{"compound": "a Si dangling bond (backed by three C) with added NH2 near the interface of SiO2 on the polar faces of 4H-SiC", "system": "0.8 Å into the 4H-SiC from interface 1, the Si face, (0001), of 4H-SiC against SiO2", "method": "HSE06", "remark": "one site in one model; shallow levels aren't counted; a lower structure may be missing; the passivant also bonds to other atoms", "equilibrium defect charge for any Fermi-level position in the band gap of 4H-SiC [e]": 0.00}